Simulation summary

Si(110), with one H on each top Si atom versus amorphous SiO2 with 4.1 OH per nm², initial uptake of PCl3 with no inhibitor, precursor gas at 10 Pa; transition-state theory on HSE06-D3(BJ)//r²SCAN+rVV10 (no better than guessing on published processes) (remark: r2SCAN+rVV10 missed its lab check on sticking probabilities; first steps on ideal surfaces, not a film's selectivity; one patch of a glass that a learned potential made; the slab has a lower form; this approach missed its lab check on selectivity); log10 of the uptake rate on H-terminated Si(110) over that on SiO2 (600 °C): -4.2